Computed values

formula	symmetry	functional	incompressibility [GPa]
W3CoGa2C	Fd-3m	DFT (PBEsol)	281
orthorhombic Be$_{3}$Ir$_{5}$Si$_{2}$	P2$_{1}$2$_{1}$2$_{1}$	r2SCAN meta-GGA	250
cubic Bi$_{3}$LiO$_{5}$	I23	DFT (PBEsol)	51
orthorhombic Ni$_{3}$Se$_{4}$S$_{2}$	Pnnm	r2SCAN meta-GGA	81
monoclinic SnMgAgNaO$_{4}$	P2$_{1}$/c	r2SCAN+rVV10	118
orthorhombic Bi$_{6}$Rh$_{2}$Ni	Pnnm	r2SCAN meta-GGA	87
triclinic Sn$_{3}$In$_{4}$O$_{12}$	P-1	r2SCAN meta-GGA	181
tetragonal AlNi$_{5}$Co$_{2}$	I4/mmm	r2SCAN meta-GGA	208
orthorhombic VTiCuS$_{4}$	Pmma	r2SCAN meta-GGA	98
tetragonal NbTi$_{4}$C$_{4}$	I4/m	r2SCAN meta-GGA	222
VFe3Co4	Im-3m	r2SCAN meta-GGA	198
LaSc18Hf5N24	I4/mmm	DFT (PBEsol)	222